DFT results

According to r²SCAN, orthorhombic Mg2Ga (#58) has a hyperbolic window width ΔE of 0.00 eV, a C*ab of 1, a L* colour parameter of 92, a red–green coordinate a* of 0.00, a yellowness (b*) of -1 and a lowest of the three principal plasma energies of 6.71 eV.